First-principles data

TeI2 in P-3m1 | r2SCAN+rVV10 | volume per atom 44.0 Å3/atom
CoTeO4 in Pnc2 | r2SCAN+U+rVV10 | net magnetization 0.00 μ_B/atom